Computed values

Crystal & Space group & System & Method & Remark & Result \\
\hline
diffusion of the pair of substitutional Cl and a vacancy on Al sites along the Σ5 (310)[001] symmetric tilt grain boundary in CsCl-type NiAl & - & - & RPBE & not checked against measurements; a lower path may exist & migration barrier along [001] 1.18 eV \\
a-GaZnO (Ga:Zn = 1:1) & - & O atom (of a hydroxyl; neighbours Ga at 1.89 Å (which has 4 O), Ga at 2.15 Å (5 O); H at 0.999 Å; 1.0 Å from the defect) at interstitial H (charge +1; as a hydroxyl; nearest metals Ga at 2.4 Å, Zn at 2.6 Å, Zn at 2.6 Å, Ga at 2.6 Å and Zn at 2.7 Å) & LAK with a full core hole on r2SCAN geometries & such values missed their lab check; a learned potential made the glass & E_onset(with defect) − E_onset(without defect) for the same atom's O K-edge absorption 1.59 eV; O K-edge XANES centroid shift (same atom, with defect minus without) 1.10 eV \\
reaction Mo((CH3)3CN)2(N(CH3)2)2* → Mo((CH3)3CN)2(CH3NCH2)(N(CH3)2)* + H* on Mo(110) precovered with 14.3 Si per nm² & - & cell cross-section 1.75 nm^2 & harmonic transition-state theory on rev-vdW-DF2 & this method missed its lab check on clean surfaces' barriers & log10 of the reaction probability per gas-surface collision at 300 °C -5.8 \\
cubic indium phosphide & No. 216 & Ge substituting for In at the P core of the Lomer edge dislocation, Burgers vector 1/2⟨110⟩, line along ⟨110⟩, glide plane (001), core structure: 5/7 ring, one defect per 16.7 Å of line & r2SCAN & the crystal between the cell's cores is strongly sheared & dNN(Ge), bulk, q = +1 2.38 Å; Löwdin partial charge of Ge in the bulk for the +1 charge state 0.35 e \\
aqueous conversion of [Zr(C5H8NO4)(OH)3(H2O)] (distorted octahedral, singlet, ligand bound by 2 carboxyl O, protonated at amine N) to [Zr(C5H7NO4)(OH)2(H2O)2] (pentagonal bipyramidal, singlet, ligand bound by 1 amine N and 2 carboxyl O) & - & balanced by liquid water; ligand, in any protonation state: L-glutamate & r2SCAN-D4/SMD//B3LYP-D4 with no outer waters & not checked against measurements & ΔG°(25 °C) 13.7 kJ/mol \\
cubic boron arsenide & - & H_i defect, total spin moment of 1 μB in the 0 charge state and 0 μB in the -1 charge state, with a metastable structure in the -1 charge state & DD-r2SCAN & such barriers missed their lab check, and real ones can be far lower & height of the crossing point above the initial-state minimum in the configuration coordinate diagram, electron capture at q = 0 0.15 eV; Marcus barrier for conduction-band electron capture by the 0 charge state 0.06 eV \\
Mg at the Σ3 (111)[1-10] STGB of W (bcc) & - & taking the place of tungsten atoms, 2.87 solute atoms per square nanometre & r2SCAN & - & shortest Mg-W contact 2.91 Å; magnesium solute charge by Bader partitioning 1.58 e; solute-induced expansion normal to the boundary (relative to the clean boundary) 0.01 Å \\
reaction of the OH⁻ anion with In(OH)2(H2O)–OIn(OH)2(H2O) (model compound for In2O3) that cleaves the In–O linkage in water & - & explicit solvation by 3 extra waters, 1 molar etchant, hydrolytic mechanism & r2SCAN-D4/SMD//B3LYP-D4 & this method missed its lab check; the metal has fewer neighbors than in many solids, so may react far more easily than its film; the metal may hold too few waters; ωB97M-V's barriers on metals are below measured ones; forms with a further bridge, which can be much lower, were left out & Gibbs energy of activation at 25 °C taken as the largest increase from the reactants or any preceding minimum 31.3 kJ/mol; log10 of the Eyring rate constant per bond (s⁻¹) at 25 °C and 1 M etchant 7.3 \\
pristine GaAs(110) after adsorption of 2.2 HCl/nm² & - & reaction HCl(g) → HCl(surface, split or whole), 1.35 nm^2 surface supercell & HSE06//r2SCAN+rVV10 & r2SCAN+rVV10 missed its lab check on metals & mean differential reaction energy over the range from zero to this coverage -1.16 eV; incremental reaction energy, averaged from 0.7 per nm² up to this coverage -1.21 eV \\
α-Al2O3 & R-3c & Ag on Al's site, charge -2, Ag relaxed off the site & r2SCAN + T-matrix & not checked against measurements; the defect's scattering is probably a little low; a charged defect's resonance can depend on the cell's size & f_res,min from the phonon scattering phase shifts, sharp or broad resonance 2.7 THz \\
alpha-quartz germania & No. 152 & F_O-Al_Ge associate, most stable geometry for each charge state & HSE06 & its two charges lie on unlike sites or axes; not checked against measurements & trap level Et − Ev (0/+) 0.56 eV; d(ET − EV)/dp, +1/0 level 21 meV/GPa; pressure coefficient of EC − ε(+1/0) 35 meV/GPa \\
baddeleyite-type hafnia & - & Sn_Hf-Sn_Hf associate, defect charge of -2 & r2SCAN & - & Bader partial charge q on one oxygen atom lying 0.9 Å from the defect center -1.30 e; Bader partial charge q on one oxygen atom lying 2.2 Å from the defect center -1.31 e; Bader partial charge q on one oxygen atom lying 2.4 Å from the defect center -1.30 e; Bader partial charge q on one oxygen atom lying 2.7 Å from the defect center -1.32 e; Bader partial charge q on one hafnium atom lying 2.9 Å from the defect center 2.62 e; net Bader charge of one oxygen atom located 3.1 Å from the center of the defect, for the lower-valued of 2 kinds of site there -1.35 e \\